Compound & Symmetry & Case & Method & Result \\
\hline
CdO & Fm-3m & -0.8% uniaxial strain along [001] & LDA & lowest Γ-point phonon frequency excluding acoustic modes (imaginary reported as negative) 281.1 cm-1 \\
BaSr$_{2}$CaSe$_{4}$ & Cmmm & -0.75% biaxial strain in the (010) plane & r2SCAN & lowest Γ-point phonon frequency excluding acoustic modes (imaginary reported as negative) 65.00 cm-1; mean clamped-ion dielectric constant 4.873; n$_{∞}$ (orientational average) 2.208 \\